First-principles data

Q: What does DFT (r2SCAN) give for CuTi2 (space group Fmmm, orthorhombic)?
A: The a-axis lattice constant is 4.128 Å, the b lattice parameter is 4.134 Å, the c-axis lattice parameter is 10.69 Å, the theoretical density is 5.800 g/cm^3, the ⟨d_NN⟩ is 2.690 Å and the average distance from Cu to its 12 nearest neighbors is 2.768 Å.

Task: estimate the mBEEF result for CuLa2Si (space group Pmm2, orthorhombic).
Answer: ΔE_f -0.38 eV/atom

Task: estimate the DFT (r2SCAN) result for Pt10SnGe (space group P-1).
Answer: theoretical density 18.93 g/cm^3, ⟨d_NN⟩ 2.677 Å, a-axis lattice constant 4.795 Å, b lattice parameter 6.201 Å, c-axis lattice parameter 6.933 Å and ⟨d⟩ from the Sn site to its 8 NNs 2.784 Å

Q: What does DFT (r2SCAN) give for Ba2Lu2O5 (space group P4/mmm, tetragonal) (biaxial ε_∥ = +1.5%, (001) plane)?
A: The cell volume per atom is 17.5 Å³ per atom.

Task: estimate the DFT (PBEsol) result for Sr2HgO3 (space group R-3m) (on the lattice of Ba2HgO3).
Answer: computed lowest direct bandgap 1.994 eV

Task: estimate the DFT (r2SCAN) result for AlN2Sc (space group P4/mmm, tetragonal) (under 4 GPa pressure).
Answer: cell volume per atom 9.9 Å³ per atom

Task: estimate the PET-MAD-S 1.6+D3(BJ) (machine-learned potential) result for InAl4N5 (space group R-3m) (at 4 GPa).
Answer: cell volume per atom 8.9 Å³ per atom

Task: estimate the AM05 result for BeS2Se2Zn3 (space group Cmm2, orthorhombic).
Answer: computed lowest direct bandgap 2.142 eV

Task: estimate the DFT (LDA) result for Cl4K2O2Ru (space group I4/mmm, tetragonal) (remark: without LO-TO splitting).
Answer: top zone-centre optical mode 915 cm⁻¹

Task: estimate the DFT (r2SCAN) result for CdO6PbTe (space group P312, trigonal).
Answer: min. optical phonon freq. at Γ (imag. as negative) 69.56 cm⁻¹

Q: What does DFT (r2SCAN) give for GaInNa2Se4 (space group I-4, tetragonal)?
A: The electron effective mass is 0.24 m_e.

Task: estimate the DFT (PBEsol) result for La4Pt (space group P2/m, monoclinic).
Answer: min. optical phonon freq. at Γ (imag. as negative) 26.13 cm⁻¹

Q: What does DFT (PBEsol) give for Ca2Ga4Sr (space group Immm, orthorhombic) (biaxial ε_∥ = +2.4%, (001) plane)?
A: The min. optical phonon freq. at Γ (imag. as negative) is 62.70 cm⁻¹.

Task: estimate the hybrid DFT (HSE06) result for Al3BP4 (space group Amm2).
Answer: computed lowest direct bandgap 1.817 eV

Q: What does DFT (PBEsol) give for Mg2Cd2ZnSe5 (space group Imm2) (remark: doubtful)?
A: The static ε_r is 9.2.

Q: What does DFT (PBEsol) give for Ba2Cd2OP2 (space group I4/mmm, tetragonal)?
A: The computed electronic band gap is 0.00 eV.

Q: What does DFT (r2SCAN) give for Ba2LuPO6 (space group Fm-3m) (-0.8% biaxial strain in the (001) plane)?
A: The static ε_r is 19.6.

Task: estimate the BEEF-vdW result for N2TaTi (space group Cmc21, orthorhombic).
Answer: ΔE_f -1.20 eV/atom

Q: What does GW (G₀W₀@r2SCAN) give for BeCu2GeTeSe3 (space group P1)?
A: The computed electronic band gap is 0.84 eV.

Task: estimate the hybrid DFT (HSE06) result for AgNi4 (space group R-3m, rhombohedral) (fixed Pd4Ag cell).
Answer: D(E) averaged from about 0.2 eV below to about 0.2 eV above E_F 0.389 states/eV per atom, spin polarization near the Fermi level -36.33 % and max. atomic spin moment m_s 1.171 μB

Q: What does DFT (LDA) give for InGaP2O8 (space group C2)?
A: The computed lowest direct bandgap is 3.708 eV.

Q: What does rVV10 give for MnS4Sn (space group P2/m, monoclinic) (+4.5% [010]/[001] shear strain)?
A: The D(E) averaged from about 0.2 eV below to about 0.2 eV above E_F is 0.173 states/eV per atom, the spin polarization near the Fermi level is -17.35 %, the max. atomic spin moment m_s is 2.835 μB, the elastic strain energy is 5.950 meV atom⁻¹ and the shear stress is 2.051 GPa.

Q: What does DFT (r2SCAN) give for Au3Ta (space group P4/mmm, tetragonal)?
A: The D(E) averaged from about 0.2 eV below to about 0.2 eV above E_F is 0.514 states/eV per atom, the mean carrier speed at the Fermi energy is 6.795 10⁵ m/s, the direction-averaged Drude plasma frequency is 6.530 eV, the Drude plasma frequency for light polarized in the basal plane is 7.112 eV, the intraband plasma frequency ω_p (E ∥ c) is 5.176 eV and the bulk resistivity × MFP, directional mean is 9.049 10⁻¹⁶ Ω m².

Q: What does hybrid DFT (HSE06) give for CdPb6S7 (space group I4/mmm, tetragonal) (remark: without LO-TO splitting)?
A: The top zone-centre optical mode is 298 cm⁻¹.

Q: What does PET-OMat-S (machine-learned potential) give for Hf2TiAl (space group Fm-3m)?
A: The Voigt–Reuss–Hill shear modulus is 27.26 GPa, the Young's modulus (Voigt–Reuss–Hill average) is 75.10 GPa, the elastic constant C11 is 111.7 GPa, the elastic constant C12 is 97.19 GPa, the elastic constant C44 is 60.46 GPa and the isotropic Poisson ratio (VRH) is 0.377.

Q: What does hybrid DFT (HSE06) give for In2MnCdF6 (space group Fm-3m) (remark: not the ground state)?
A: The magnetic moment is 0.50 μB/atom.

Task: estimate the SevenNet-0 (machine-learned potential) result for FGaMoO4 (space group P4/nmm, tetragonal) (under 4 GPa pressure) (remark: without LO-TO splitting).
Answer: top zone-centre optical mode 960 cm⁻¹

Q: What does TM give for As2Cd (space group I4122, tetragonal) (-2.25% [110] uniaxial strain)?
A: The uniaxial stress (+ tensile, − compressive) is -1.450 GPa.

Q: What does DFT (r2SCAN) give for MgSnO3 (space group Pnma) (on the lattice of CdSnO3) (remark: without LO-TO splitting)?
A: The top zone-centre optical mode is 617 cm⁻¹.

Q: What does DFT (PBEsol) give for Nb3Ta2W (space group Amm2, orthorhombic)?
A: The electron-phonon resistivity at 300 K is 14.6 μΩ·cm.

Q: What does DFT (r2SCAN) give for CSi6Sn (space group P3m1, trigonal) (under 15 GPa pressure)?
A: The D(E) averaged from about 0.2 eV below to about 0.2 eV above E_F is 0.177 states/eV per atom.

Task: estimate the SevenNet-l3i5 (machine-learned potential) result for HgBe3S3Te (space group R3m) (remark: without LO-TO splitting).
Answer: top zone-centre optical mode 562 cm⁻¹